DFT results

HfO₈SnZr₂ (I4̄2m)
functional: DFT-PBEsol
calculated density: 7.526 g cm⁻³
average nearest-neighbour interatomic distance: 2.040 Å
unit cell dimension a: 5.071 Å
c lattice constant: 10.43 Å
average Sn-site bond length (4 nearest neighbors): 1.986 Å

lanthanum yttrium oxide (R3̄c)
functional: DFT-PBEsol
calculated density: 6.061 g cm⁻³
average nearest-neighbour interatomic distance: 2.244 Å
unit cell dimension a: 6.017 Å
c lattice constant: 14.46 Å
average Y-site bond length (6 nearest neighbors): 2.231 Å

HO₂Y (Pnma)
functional: DFT-PBE
calculated density: 4.135 g cm⁻³
average nearest-neighbour interatomic distance: 1.500 Å
unit cell dimension a: 10.95 Å
length of lattice vector b: 3.535 Å
c lattice constant: 5.058 Å
average Y-site bond length (6 nearest neighbors): 2.304 Å

BiCa₃P (P6̄m2)
functional: DFT-PBE
calculated density: 3.252 g cm⁻³
average nearest-neighbour interatomic distance: 2.903 Å
unit cell dimension a: 4.853 Å
c lattice constant: 9.017 Å
average Ca-site bond length (first coordination sphere): 2.810 Å

GaO₃Sc (R3c)
functional: DFT-PBE
calculated density: 4.902 g cm⁻³
average nearest-neighbour interatomic distance: 1.980 Å
unit cell dimension a: 5.229 Å
c lattice constant: 13.96 Å
average Ga-site bond length (6 nearest neighbors): 2.053 Å

NiP₂S₆V (C2)
functional: rVV10
calculated density: 3.126 g cm⁻³
average nearest-neighbour interatomic distance: 2.162 Å
unit cell dimension a: 5.953 Å
length of lattice vector b: 10.31 Å
c lattice constant: 6.613 Å
conventional unit-cell parameter β: 107.7 degrees

rutile cobalt(II) fluoride
functional: DFT-PBEsol
calculated density: 4.720 g cm⁻³
average nearest-neighbour interatomic distance: 1.989 Å
unit cell dimension a: 4.647 Å
c lattice constant: 3.159 Å
average Co-site bond length (6 nearest neighbors): 2.025 Å
measured: density 4.46 g/cm³ (tetragonal), a = 4.669, c = 3.196 Å (rutile)

As₄GaSb₃ (R3m)
functional: DFT-PBE
calculated density: 4.351 g cm⁻³
average nearest-neighbour interatomic distance: 2.641 Å
unit cell dimension a: 3.945 Å
average Sb-site bond length (4 nearest neighbors): 3.027 Å

calcium titanate (P4mm)
functional: DFT-PBEsol
calculated density: 3.892 g cm⁻³
average nearest-neighbour interatomic distance: 1.967 Å
unit cell dimension a: 3.801 Å
c lattice constant: 4.015 Å
average Ca-site bond length (8 nearest neighbors): 2.564 Å
measured: CaTiO3 (perovskite, Pnma): density 4.01 g/cm³ (specific gravity)

aluminum sulfide (Cc)
functional: DFT-PBEsol
calculated density: 2.346 g cm⁻³
average nearest-neighbour interatomic distance: 2.226 Å
unit cell dimension a: 11.16 Å
length of lattice vector b: 6.406 Å
c lattice constant: 6.978 Å
conventional unit-cell parameter β: 121.6 degrees
measured: Al2S3 (hexagonal, P63mc): density 2.37 g/cm³

ordered Ba₀.₅Ca₀.₅ZrO₃ (Pmm2)
functional: DFT-PBEsol
calculated density: 5.271 g cm⁻³
average nearest-neighbour interatomic distance: 2.152 Å
unit cell dimension a: 4.132 Å
length of lattice vector b: 5.850 Å
c lattice constant: 5.942 Å
average Zr-site bond length (6 nearest neighbors): 2.085 Å

Ba2SbNbTe6 (P-3m1)
functional: DFT-PBEsol
calculated density: 6.225 g cm⁻³
average nearest-neighbour interatomic distance: 3.021 Å
unit cell dimension a: 7.540 Å
c lattice constant: 6.800 Å
average Te-site bond length (2 nearest neighbors): 2.885 Å